Simulation summary

With B3LYP-D4/C-PCM with no outer waters, we obtain for [NbOCl(OH)₄]²⁻(aq) (distorted octahedral, S = 0) a niobium–chlorine bond length of 2.948 Å, a Nb–O bond length for the oxo ligand of 1.754 Å, a shortest niobium–hydroxide bond length of 1.999 Å and a longest Nb–O(hydroxide) bond length of 2.048 Å.